DFT results

Crystal & Space group & Theory & Result \\
\hline
In2SnTeO8 & Cmmm & r2SCAN meta-GGA & closest Te–O contact distance 1.92 Å; closest Sn–O contact distance 1.98 Å; closest In–O contact distance 2.10 Å \\
Cs2ZnV3F12 & R-3m & r²SCAN+U & V atomic magnetic moment μ(V) 1.78 μB \\
γ-NaAlO2 & - & r2SCAN meta-GGA & number of electrons in occupied 3p states per Al atom 0.7; VBM-referenced center of mass of the occupied Al 3p partial DOS -2.80 eV; number of electrons in occupied 2p states per O atom 5.3; VBM-referenced center of mass of the occupied O 2p partial DOS -1.79 eV \\
Li3Ce2ThSe6 & C2/m & r2SCAN meta-GGA & E_f -1.84 eV/atom \\